Calculations on the recoil ejection of Mg from the surface of pristine (100) facet of MgO (θ = 25° from the outward normal, φ random over open azimuths, Mg with 5 Mg-O surface bonds sitting 0.04 Å beneath the highest atom, ER = 16.2 eV, 1.41 nm² cell, T = 0 K, one trajectory) with r²SCAN molecular dynamics yield a magnetic moment within the Mg's atomic spheres (at 5.62 fs) of 0.00 μB, a magnetic moment within the Mg's atomic spheres (at 10.74 fs) of 0.00 μB, a magnetic moment within the Mg's atomic spheres (at 16.34 fs) of 0.00 μB, a magnetic moment within the Mg's atomic spheres (at 22.65 fs) of 0.08 μB, a magnetic moment within the Mg's atomic spheres (at 29.8 fs) of 0.15 μB and a magnetic moment within the Mg's atomic spheres (at 39.22 fs) of 0.18 μB.